formula & case & theory & result \\
\hline
pair of neutral H and Cd atoms in vacuum & lowest-lying state found, unrestricted orbitals & scalar-relativistic r²SCAN & expectation value of S² at a separation of 1.2 Å 0.75; expectation value of S² at a separation of 1.3 Å 0.75; expectation value of S² at a separation of 1.4 Å 0.76; expectation value of S² at a separation of 1.5 Å 0.76 \\
an isolated pair of neutral Zr and Hg atoms & lowest electronic state found, spin-unrestricted & scalar-relativistic r²SCAN & expectation value of S² at a separation of 2.4 Å 6.01; expectation value of S² at a separation of 2.6 Å 6.01; expectation value of S² at a separation of 2.8 Å 6.01 \\
an isolated pair of neutral H and Hf atoms & lowest electronic state found, spin-unrestricted & scalar-relativistic r²SCAN & expectation value of S² at a separation of 0.07 Å 4.00; expectation value of S² at a separation of 0.1 Å 3.96; expectation value of S² at a separation of 0.125 Å 3.96; expectation value of S² at a separation of 0.15 Å 3.96; expectation value of S² at a separation of 0.2 Å 3.94; expectation value of S² at a separation of 0.25 Å 4.23 \\
an isolated pair of neutral Mg and In atoms & lowest electronic state found, spin-unrestricted & scalar-relativistic r²SCAN & expectation value of S² at a separation of 1.1 Å 3.75; expectation value of S² at a separation of 1.2 Å 3.75; expectation value of S² at a separation of 1.3 Å 3.75; expectation value of S² at a separation of 1.4 Å 3.75; expectation value of S² at a separation of 1.5 Å 3.75; expectation value of S² at a separation of 1.6 Å 3.75 \\
pair of neutral Ar and Cu atoms in vacuum & lowest-lying state found, unrestricted orbitals & scalar-relativistic r²SCAN & expectation value of S² at a separation of 0.2 Å 3.76; expectation value of S² at a separation of 0.25 Å 0.75; expectation value of S² at a separation of 0.3 Å 0.76; expectation value of S² at a separation of 0.35 Å 0.76; expectation value of S² at a separation of 0.4 Å 3.75; expectation value of S² at a separation of 0.45 Å 3.75 \\
pair of neutral Ca and Zn atoms in vacuum & lowest-lying state found, unrestricted orbitals & scalar-relativistic r²SCAN & expectation value of S² at a separation of 1.1 Å 2.01; expectation value of S² at a separation of 1.2 Å 2.01; expectation value of S² at a separation of 1.3 Å 2.01; expectation value of S² at a separation of 1.4 Å 2.01; expectation value of S² at a separation of 1.5 Å 2.01; expectation value of S² at a separation of 1.6 Å 2.01 \\
pair of neutral Cd and Hg atoms in vacuum & lowest-lying state found, unrestricted orbitals & scalar-relativistic r²SCAN & expectation value of S² at a separation of 0.4 Å 0.00; expectation value of S² at a separation of 0.45 Å 0.19; expectation value of S² at a separation of 0.5 Å 2.01; expectation value of S² at a separation of 0.6 Å 2.01; expectation value of S² at a separation of 0.7 Å 2.01; expectation value of S² at a separation of 0.8 Å 2.01 \\
pair of neutral Si and Os atoms in vacuum & lowest-lying state found, unrestricted orbitals & scalar-relativistic r²SCAN & expectation value of S² at a separation of 0.6 Å 2.01; expectation value of S² at a separation of 0.7 Å 2.01; expectation value of S² at a separation of 0.8 Å 2.01; expectation value of S² at a separation of 0.9 Å 0.00; expectation value of S² at a separation of 1 Å 0.00; expectation value of S² at a separation of 1.1 Å 0.00 \\
pair of neutral Se and Y atoms in vacuum & lowest-lying state found, unrestricted orbitals & scalar-relativistic r²SCAN & expectation value of S² at a separation of 0.7 Å 0.75; expectation value of S² at a separation of 0.8 Å 0.75; expectation value of S² at a separation of 0.9 Å 0.75; expectation value of S² at a separation of 1 Å 3.75; expectation value of S² at a separation of 1.1 Å 3.75; expectation value of S² at a separation of 1.2 Å 3.75 \\
pair of neutral Sc and W atoms in vacuum & lowest-lying state found, unrestricted orbitals & scalar-relativistic r²SCAN & expectation value of S² at a separation of 1.3 Å 0.75; expectation value of S² at a separation of 1.4 Å 0.75; expectation value of S² at a separation of 1.5 Å 0.76; expectation value of S² at a separation of 1.6 Å 1.77; expectation value of S² at a separation of 1.8 Å 3.83; expectation value of S² at a separation of 2 Å 3.97 \\
an isolated pair of neutral C and Cl atoms & lowest electronic state found, spin-unrestricted & scalar-relativistic r²SCAN & expectation value of S² at a separation of 0.35 Å 0.76; expectation value of S² at a separation of 0.4 Å 0.76; expectation value of S² at a separation of 0.45 Å 0.76; expectation value of S² at a separation of 0.5 Å 0.76; expectation value of S² at a separation of 0.6 Å 3.75; expectation value of S² at a separation of 0.7 Å 3.76 \\
an isolated pair of neutral Ne and Ca atoms & lowest electronic state found, spin-unrestricted & scalar-relativistic r²SCAN & expectation value of S² at a separation of 2.6 Å 0.00; expectation value of S² at a separation of 2.8 Å 0.00; expectation value of S² at a separation of 3 Å 0.00; expectation value of S² at a separation of 3.25 Å 0.00; expectation value of S² at a separation of 3.5 Å 0.00 \\
pair of neutral P and Kr atoms in vacuum & lowest-lying state found, unrestricted orbitals & scalar-relativistic r²SCAN & expectation value of S² at a separation of 1.1 Å 0.76; expectation value of S² at a separation of 1.2 Å 0.76; expectation value of S² at a separation of 1.3 Å 0.76; expectation value of S² at a separation of 1.4 Å 0.76; expectation value of S² at a separation of 1.5 Å 0.76; expectation value of S² at a separation of 1.6 Å 0.76 \\
pair of neutral K and Os atoms in vacuum & lowest-lying state found, unrestricted orbitals & scalar-relativistic r²SCAN & expectation value of S² at a separation of 0.7 Å 0.75; expectation value of S² at a separation of 0.8 Å 0.75; expectation value of S² at a separation of 0.9 Å 0.76; expectation value of S² at a separation of 1 Å 0.75; expectation value of S² at a separation of 1.1 Å 0.76; expectation value of S² at a separation of 1.2 Å 0.76 \\
pair of neutral Cr and Os atoms in vacuum & lowest-lying state found, unrestricted orbitals & scalar-relativistic r²SCAN & expectation value of S² at a separation of 0.7 Å 2.07; expectation value of S² at a separation of 0.8 Å 2.05; expectation value of S² at a separation of 0.9 Å 2.05; expectation value of S² at a separation of 1 Å 2.06; expectation value of S² at a separation of 1.1 Å 2.04; expectation value of S² at a separation of 1.2 Å 2.01 \\
an isolated pair of neutral He and F atoms & lowest electronic state found, spin-unrestricted & scalar-relativistic r²SCAN & expectation value of S² at a separation of 0.05 Å 0.75; expectation value of S² at a separation of 0.07 Å 0.75; expectation value of S² at a separation of 0.1 Å 0.75; expectation value of S² at a separation of 0.125 Å 0.75; expectation value of S² at a separation of 0.15 Å 0.75; expectation value of S² at a separation of 0.2 Å 0.75 \\